Calculated properties

Task: estimate the GGA-PBEsol result for wurtzite GeC (under biaxial strain of -2.25% in the (0001) plane, other dimensions fixed).
Answer: energy relative to the unstrained structure 20.29 meV atom⁻¹ and direction-averaged in-plane stress σ_ip (positive for tension) -12.70 GPa